| Compound | System | Functional | Remark | Ga 2p binding energy relative to the average for gallium in the defect-free film [eV] |
|---|---|---|---|---|
| amorphous InGaZnO4 quenched at 270 K/ps | Ga atom (neighbours O at 1.91, 1.93, 2.05, 2.10 and 2.12 Å; H at 1.76 Å; nearest metal Ga at 2.99 Å; 1.76 Å from the defect) at an O vacancy holding one H (charge -1; as H on metal; the missing O was bonded to 2 In and 1 Ga; nearest metals Zn at 1.5 Å, In at 1.9 Å, Zn at 2.1 Å, Zn at 2.6 Å and Ga at 3.0 Å) | r2SCAN ΔSCF | not checked against measurements; a learned potential made the glass; metals trap two of the electrons, and in HSE06 such forms are almost never as stable as charge +1; includes a lasting rearrangement of the glass; without the cell's charged background, about 0.2 eV higher per unit of positive charge | 0.01 |